Crystal & System & Method & Shortest nonbonded distance from adsorbate F to surface Ru [Å] & Largest change in C-F bond length on adsorption [Å] \\
\hline
CF$_{4}$ on H-covered Ru(0001) (θ_H = 1 ML, fcc hollows) & intact molecule, surface coverage 0.99 nm^-2 & r²SCAN+rVV10 & 3.64 & -0.001 \\